Calculated properties

crystal	symmetry	system	theory	result
barium magnesium niobate	#164	P = 7.5 GPa	WC	electron effective mass 0.68 electron masses
RuCuAl	#107	-	GGA-PBEsol	density of states within about 0.2 eV of the Fermi level 1.004 states/eV per atom; mean Fermi velocity 2.861 10⁵ m/s